formula; case; functional; remark; log10 of the desorption rate constant in s⁻¹ (200 °C); log10 of the desorption rate constant in s⁻¹ (300 °C); log10 of the desorption rate constant in s⁻¹ (400 °C)
Al(CH3)Cl2 on the (111) surface of rhodium; -; detailed balance with unit sticking on optB88-vdW//rev-vdW-DF2; the same calculation in rev-vdW-DF2 missed its lab check on binding energies; -4.2; -0.5; 2.0
cyclo[CH2CH2CH2CH2CH2CH2] adsorbed on Ru(10-15); -; detailed balance with unit sticking on r2SCAN+rVV10//rev-vdW-DF2; the same calculation in rev-vdW-DF2 missed its lab check on binding energies; 4.5; 6.4; 7.7
Si2H6 adsorbed on Si-terminated C54-TiSi2(111); -; detailed balance with unit sticking on r2SCAN+rVV10//rev-vdW-DF2; "the same calculation in rev-vdW-DF2 missed its lab check on binding energies; some starts fell apart, so it may be short-lived"; 9.8; 10.9; 11.6
SiH2F2 on the Si-terminated PtSi(011) surface (axes b < a < c); -; detailed balance with unit sticking on rev-vdW-DF2; this method missed its lab check on binding energies; 13.0; 13.3; 13.4
C2H6 adsorbed on Al3Sc(111) exposing both Al and Sc atoms; -; detailed balance with unit sticking on rev-vdW-DF2; this method missed its lab check on binding energies; 11.6; 12.0; 12.2
Hacac on Mo(110); Hacac: acetylacetone (enol); detailed balance with unit sticking on r2SCAN+rVV10//rev-vdW-DF2; the same calculation in rev-vdW-DF2 missed its lab check on binding energies; -11.6; -6.1; -2.3
Al(EtCp)Cl2 adsorbed on Al/Co-terminated CoAl(110); -; detailed balance with unit sticking on r2SCAN+rVV10//rev-vdW-DF2; "the same calculation in rev-vdW-DF2 missed its lab check on binding energies; the slab's lower magnetic state isn't used"; -19.8; -13.0; -8.2
SiI2 adsorbed on NiSi(111) exposing both Ni and Si atoms; -; detailed balance with unit sticking on optB88-vdW//rev-vdW-DF2; "the same calculation in rev-vdW-DF2 missed its lab check on binding energies; the surface itself rearranges; a bond is so stretched that an adsorbate may be little more than its pieces; some starts fell apart, so it may be short-lived"; -10.0; -5.3; -2.0
HMe-amd adsorbed on Co/Si-terminated CoSi(100); HMe-amd: N,N'-dimethylacetamidine; detailed balance with unit sticking on rev-vdW-DF2; this method missed its lab check on binding energies; -0.1; 3.3; 5.7
CH3/θ-CuAl2(001) (Al-terminated); -; detailed balance with unit sticking on rev-vdW-DF2; this method missed its lab check on binding energies; -7.6; -3.6; -0.8
CH3CCH adsorbed on Si-terminated tetragonal MoSi2(112); -; detailed balance with unit sticking on RPBE//rev-vdW-DF2; the same calculation in rev-vdW-DF2 missed its lab check on binding energies; 5.2; 7.4; 9.0
Al(CH3CH(CH2)CH3)Br2/Al3Ta(110) (Al-terminated); -; detailed balance with unit sticking on RPBE//rev-vdW-DF2; the same calculation in rev-vdW-DF2 missed its lab check on binding energies; 8.5; 10.2; 11.3
SiF3N(CH3)2/t-WSi2(112) (Si-terminated); -; detailed balance with unit sticking on r2SCAN+rVV10//rev-vdW-DF2; the same calculation in rev-vdW-DF2 missed its lab check on binding energies; 8.1; 9.8; 10.9
Si3H8 adspecies on the Si termination of Mo3Si(110); -; detailed balance with unit sticking on RPBE//rev-vdW-DF2; the same calculation in rev-vdW-DF2 missed its lab check on binding energies; 9.2; 11.0; 12.2
Al(C2H5)Cl2 adspecies on the Al termination of Al3Ti(110); -; detailed balance with unit sticking on r2SCAN+rVV10//rev-vdW-DF2; the same calculation in rev-vdW-DF2 missed its lab check on binding energies; -2.3; 1.2; 3.5
c-CH(CH2CH3)CH2CH2CH2CH2/Ir(211); -; detailed balance with unit sticking on r2SCAN+rVV10//rev-vdW-DF2; the same calculation in rev-vdW-DF2 missed its lab check on binding energies; 3.4; 5.8; 7.4
Al(EtCp)I2 adsorbed on Al/Ir-terminated IrAl(110); -; detailed balance with unit sticking on r2SCAN+rVV10//rev-vdW-DF2; the same calculation in rev-vdW-DF2 missed its lab check on binding energies; -24.0; -16.4; -11.1
TaCl5 on N-terminated ε-TaN(10-11); -; detailed balance with unit sticking on rev-vdW-DF2; this method missed its lab check on binding energies; -25.9; -18.3; -13.1
Ru(tmm)(CO)3 adsorbed on Al-terminated RuAl(100); tmm: trimethylenemethane; detailed balance with unit sticking on optB88-vdW//rev-vdW-DF2; the same calculation in rev-vdW-DF2 missed its lab check on binding energies; 0.0; 3.1; 5.2
Al(CH3)Cl2 on the (111) surface of nickel; -; detailed balance with unit sticking on rev-vdW-DF2; "this method missed its lab check on binding energies; a bond is so stretched that an adsorbate may be little more than its pieces; some starts fell apart, so it may be short-lived"; -1.7; 1.5; 3.7
ZrCl4 adsorbed on Si-terminated ZrSi2(021) (axes c < a < b); -; detailed balance with unit sticking on optB88-vdW//rev-vdW-DF2; the same calculation in rev-vdW-DF2 missed its lab check on binding energies; 1.2; 4.0; 6.0